Simulation summary

surface step from the adsorbed cyclopentadienyl ring to the CHCHCHCHCH adsorbate on platinum (111)
functional: r²SCAN+rVV10//rev-vdW-DF2
remark: not checked against measurements
ΔE_rxn (species adsorbed separately): 0.25 eV

reaction H2* → 2 H* on Ni-terminated δ-Ni2Si(100) (axes b < a < c) precovered with 11.5 H per nm², supercell area of 1.05 nm²
functional: optB88-vdW//rev-vdW-DF2
remark: not checked against measurements
ΔE_rxn (species adsorbed separately): 0.49 eV

the reaction CHCCHC* → CCHCC* + H* on Al/Cu-terminated θ-CuAl2(101)
functional: r²SCAN+rVV10//rev-vdW-DF2
remark: not checked against measurements
ΔE_rxn (species adsorbed separately): 0.41 eV

Ge(111) with one H bonded to every outermost Ge atom, etch step (*Ge)3GeBr + Br(g) → (*Ge)2GeBr2 + *Ge• (Br• breaking the Ge-Ge back bond), 1.25 nm² supercell
functional: r²SCAN+rVV10
remark: not checked against measurements; its electronic state is in doubt; without the halogen atom's spin-orbit coupling
reaction energy from the separated reactants to the product: -0.65 eV

reaction Al(CH3CH(CH2)CH3)2(Me-amd)* → Al(CH3CH(CH2)CH3)2* + Me-amd* on Al-terminated NiAl(100), Me-amd: N,N'-dimethylacetamidinate
functional: optB88-vdW//rev-vdW-DF2
remark: this method puts whole depositions too far uphill
ΔE_rxn (species adsorbed separately): -0.20 eV

SiCl(ads) + H(ads) → HCl(ads) + Si(ads) on Co/Si-terminated CoSi2(110)
functional: rev-vdW-DF2
remark: not checked against measurements
ΔE_rxn (species adsorbed separately): 1.51 eV

β-Si3N4(0001) with NH2 and NH coverages of 6.0 and 6.0 nm⁻², etch step (*N)2(*NH)Si(SH) + HF(g) + H2O(g) → (*N)2SiF(SH) + *NH2 + H2O(g) (HF breaking the Si-N back bond (to *NH), with H2O as the proton's relay), cell area 1.50 nm²
functional: rev-vdW-DF2//r²SCAN+rVV10
remark: not checked against measurements; the path runs on past a lower adduct
E(separated products) − E(separated reactants): 1.35 eV
energy of reaction from infinitely separated reactants to surface-bound products prior to desorption: 0.78 eV
desorption energy of the gas-phase product: 0.57 eV

dissociation of adsorbed HCOOH into CHOH* and O* on Ru(10-15) carrying 0.6 p-cymene per nm², 1.69 nm² cell, cymene: p-cymene
functional: rev-vdW-DF2
remark: not checked against measurements; an adsorbed state may be short-lived; the search may have missed a lower arrangement of the layer
ΔE_rxn (species adsorbed separately): -0.58 eV

reaction Ni(NO)* → Ni* + NO* on Al-terminated Ni2Al3(10-11)
functional: RPBE//rev-vdW-DF2
remark: this method puts whole depositions too far uphill; a ligand is bound by another atom than usual
ΔE_rxn (species adsorbed separately): -0.99 eV

amorphous SiO2 slab with an areal density of 4.1 OH per nm², etch step (*O)2SiF2 + HF(g) + NH3(g) → (*O)SiF3 + *OH + NH3(g) (HF breaking the Si-O back bond, with NH3 as the proton's relay), four-coordinate silicon site, initial bond distances 1.58 and 1.58 Å to fluorine, 1.59 and 1.61 Å to oxygen, 1.45 nm² cell
functional: ωB97M-V//r²SCAN+rVV10 with a CCSD(T) cluster correction
remark: not checked against measurements; one patch of a glass that a learned potential made; one site of one small amorphous model; the product is barely a minimum; the reference surface relaxed to a lower form; the surface is metastable, as it has a lower form
energy change from the separated reactants to the products as adsorbed, desorption not included: -0.99 eV

amorphous phase of GeO2, reaction Ge-O + CH3OH → Ge-OCH3 + H-O of one molecule with one Ge-O bond, one scissile bond of 1.75 Å selected for a low-lying transition state, with 4 O around the target Ge and 2 Ge around the leaving O, whose other bond is at 113° to it
functional: r²SCAN+rVV10
remark: this method missed its lab check on reaction energies; a learned potential made the glass; the attacked bond doesn't fully break
ΔE_rxn (vs. free molecule + empty glass, negative = favourable): -0.68 eV

dissociation of adsorbed CHOH into adsorbed HCO and H on the Hf/N-terminated HfN(100) surface
functional: optB88-vdW//rev-vdW-DF2
remark: not checked against measurements
ΔE_rxn (species adsorbed separately): -1.47 eV